Simulation summary

Zr3HfS8 in R-3m was studied in MACE-MPA-0 (machine-learned potential), where its shear modulus (Hill average) equals 58.54 GPa, its Young's modulus (Hill average) equals 142.6 GPa, its elastic constant C11 equals 270.7 GPa, its elastic constant C12 equals 48.69 GPa, its elastic constant C13 equals 7.74 GPa and its elastic constant C33 equals 139.8 GPa. Ni2Co2SiGe3 in Pm was studied in PET-OMat-S (machine-learned potential), where its shear modulus (Hill average) equals 64.19 GPa and its Young's modulus (Hill average) equals 169.0 GPa.